DFT results

tetragonal Ag$_2$ZnSiS$_4$(101) surface (space group I-4) by r2SCAN -> specific surface energy 0.43 J m⁻²
Sc3MgRh4 (space group R-3m), (01-15) surface by r2SCAN -> specific surface energy 1.98 J m⁻²
orthorhombic Zr$_3$ZnO(130) surface (space group Cmcm) by r2SCAN -> specific surface energy 1.63 J m⁻²
tetragonal Mn$_8$Co(310) surface (space group I4/mmm) by r2SCAN -> specific surface energy 1.81 J m⁻²
BaLaFeO4 (space group I4mm), (100) surface by r2SCAN -> specific surface energy 0.92 J m⁻²
orthorhombic Sc$_2$GeS$_4$(100) surface (space group Pnma) by r2SCAN -> specific surface energy 0.37 J m⁻²
monoclinic Tl$_3$S$_2$(001) surface (space group Pm) by r2SCAN+rVV10 -> specific surface energy 0.32 J m⁻²
rhombohedral manganese titanate (MnTiO$_3$) (space group R3c), (01-15)-oriented surface by r2SCAN+U -> specific surface energy 1.26 J m⁻²